- Cd2SnS4 (space group I-4): HSE06 harmonic average of the effective mass of holes over crystal directions 0.541 m_e
- Ag<sub>2</sub>HgGeTe<sub>2</sub>S<sub>2</sub> (space group C2, No. 5): PBEsol volume per atom 27 Å3/atom